With HSE06, we obtain for a C vacancy near the interface of SiO2 on the polar faces of 4H-SiC (model 3) (5.8 Å into the 4H-SiC from interface 2, the C face, (000-1), of 4H-SiC against SiO2, at a site bonded to 4 Si) (remark: one site in one model) a net spin moment of the cell at charge +2 of 0.00 μ_B and a R<sub>min</sub>(Si-Si) across the vacancy (charge +2) of 3.13 angstrom.
With HSE06, we obtain for interstitial H near the interface of orthorhombic HfO2(100) on amorphous SiO2 (6.4 Å into the amorphous SiO2 from interface 1, bonded to 1 O at charge +1, bonded to 1 Si at charge -1) (remark: one site in one model) a net spin moment of the cell at charge +1 of 0.00 μ_B, a nearest-neighbor distance of the H atom, to O, charge state +1 of 1.049 angstrom and a Q(H) from IAO analysis, charge state +1 of 0.40 e.
With HSE06, we obtain for an oxygen vacancy near the a-SiO<sub>2</sub>/β-Ga<sub>2</sub>O<sub>3</sub>(-201) interface (1.2 Å into the β-Ga2O3 from interface 2, at a site bonded to 3 Ga + 1 Si) (remark: one site in one model) a net spin moment of the cell at charge +2 of 0.00 μ_B and a R<sub>min</sub>(Ga-Ga) across the vacancy (charge +2) of 3.29 angstrom.
With HSE06, we obtain for gallium on the silicon site near the interface of a-SiO<sub>2</sub> on a-InGaZnO<sub>4</sub> (at a depth of 0.3 Å in amorphous SiO<sub>2</sub> from interface 2, 4-fold coordinated by O) (remark: one site in one model) a net spin moment of the cell at charge 0 of 1 μ_B, a nearest-neighbor distance of the Ga atom, to O, charge state 0 of 1.755 angstrom, a Q(Ga) from IAO analysis, charge state 0 of 1.16 e and a largest local magnetic moment by Hirshfeld analysis, on O, charge state 0 of 0.82 μ_B.
With HSE06, we obtain for N on O's site near the interface of amorphous Al2O3 on amorphous InGa3Zn2O8 (5.2 Å into the amorphous Al2O3 from interface 1, at a site bonded to 4 Al) (remark: one site in one model) a net spin moment of the cell at charge 0 of 1 μ_B, a nearest-neighbor distance of the N atom, to Al, charge state 0 of 1.845 angstrom, a Q(N) from IAO analysis, charge state 0 of -0.75 e and a largest local magnetic moment by Hirshfeld analysis, on N, charge state 0 of 0.76 μ_B.
Calculations on an interstitial B atom near the interface of a Si<sub>4</sub>O<sub>5</sub>N<sub>2</sub> layer on Si(001) (0.5 Å into the amorphous Si4O5N2 from interface 2, bonded to 1 O + 2 Si at charge +1, bonded to 1 N + 1 O + 1 Si at charge -1) with HSE06 (remark: one site in one model; its depth differs with its charge) yield a net spin moment of the cell at charge +1 of 0.00 μ_B, a nearest-neighbor distance of the B atom, to O, charge state +1 of 1.364 angstrom and a Q(B) from IAO analysis, charge state +1 of -0.10 e.